Simulation summary

CuGaTeS [Cc, monoclinic] by hybrid DFT (HSE06) (remark: doubtful: it includes the strain energy of another functional's geometry) → energy of mixing ΔE_mix (reference states: CuGaTe₂ and CuGaS₂, both in space group I4̄2d) 39.03 meV per atom